Calculated properties

According to r2SCAN meta-GGA, an ordered alloy with Pt on 1 of 16 Cu sites in Cu (Fm-3m) (neutral Cu15Pt cell of symmetry Im-3m, in tension along [110], other stresses relaxed) has a separation of the neighboring copper atoms pulled apart most under tensile loading to 0% strain of 2.513 Å, a separation of the neighboring copper atoms pulled apart most under tensile loading to 1% strain of 2.545 Å, a separation of the neighboring copper atoms pulled apart most under tensile loading to 2.5% strain of 2.593 Å, a separation of the neighboring copper atoms pulled apart most under tensile loading to 5% strain of 2.674 Å, a separation of the neighboring copper atoms pulled apart most under tensile loading to 6.2% strain of 2.716 Å and a separation of the neighboring copper atoms pulled apart most under tensile loading to 7.5% strain of 2.758 Å.